Computed values

r2SCAN gives a Bi substitutional on Hf in zircon-type hafnium(IV) silicate (total magnetic moment 0 μB for q = +1 and 1 μB for q = 0) (remark: such barriers missed their lab check, and real ones can be far lower) a classical hole trapping barrier from configuration-coordinate potential energy curves, defect charge 0 before capture of 0.02 eV and a Marcus activation energy for hole capture by the defect in charge state 0 of 0.01 eV. HSE06 gives a Cu substitutional on Al in sapphire (aluminum(III) oxide) (total magnetic moment 1 μB for q = -1 and 0 μB for q = -2) (remark: from an extrapolated curve; such barriers missed their lab check, and real ones can be far lower) a classical hole trapping barrier from configuration-coordinate potential energy curves, defect charge -2 before capture of 2.24 eV. DD-r2SCAN gives an In vacancy complexed with a N substitutional on O in bixbyite diindium trioxide (Ia-3, no. 206) (at the In site with 6 O neighbors (average distance 2.19 Å), spin moment 1 μB in the +3 charge state and 0 μB in the +2 charge state) (remark: it has rearranged away from the named sites; one charge is never the lowest (negative U); the same atoms are lower as another defect; the host also self-traps holes; such barriers missed their lab check, and real ones can be far lower) a classical hole trapping barrier from configuration-coordinate potential energy curves, defect charge +2 before capture of 0.01 eV and a Marcus activation energy for hole capture by the defect in charge state +2 of 0.02 eV. DD-r2SCAN gives a Sn substitutional on Hf complexed with a C substitutional on O in monoclinic hafnium(IV) oxide (P2$_{1}$/c, no. 14) (O site surrounded by 4 Hf atoms averaging 2.20 Å away, m$_{tot}$(q = 0) = 2 μB, m$_{tot}$(q = -1) = 1 μB, q = 0 not in its ground-state configuration) (remark: one charge is never the lowest (negative U); the host also self-traps holes; such barriers missed their lab check, and real ones can be far lower) a classical hole trapping barrier from configuration-coordinate potential energy curves, defect charge -1 before capture of 1.25 eV and a Marcus activation energy for hole capture by the defect in charge state -1 of 1.06 eV.